Q: What does SevenNet-0 (machine-learned potential) give for ordered AlP0.2Sb0.8 (I-4)?
A: The lowest zone-center optical phonon frequency (negative if imaginary) is 75.22 cm^-1.

Q: What does PET-MAD-S 1.6 (machine-learned potential) give for Bi3Sb2Te2 (C2/m)?
A: The lowest zone-center optical phonon frequency (negative if imaginary) is 26.17 cm^-1.